Computed values

Calculations on ZrTiGe [P-62m] with PBEsol yield a wavenumber of the lowest-lying optical phonon at the Brillouin zone centre (negative if imaginary) of 137.5 cm-1, an ab-plane electron-phonon resistivity at room temperature of 82.51 μΩ·cm, a c-axis ρe-ph at room temperature of 17.51 μΩ·cm, an electron-phonon coupling strength λ of 0.192 and an electron MFP at room temperature of 6.724 nm.
With PBEsol, we obtain for CaSnSb2O8 [Cmmm] (remark: doubtful: it relaxed to a cell whose proportions differ from the given one's by over 8%) a computed band-gap energy of 0.8 eV.
With RPA@r2SCAN, we obtain for NaLaTe2 [R-3m] a formation energy from the elements of -1.6 eV per atom.
Calculations on Cd2STe [Pmn2_1] with HSE06 yield a computed band-gap energy of 1.3 eV.